Ti3TaC2N2 (R-3m) by DFT (r2SCAN) (remark: doubtful: it includes the strain energy of another functional's geometry) -> ΔH_f -1.45 eV atom⁻¹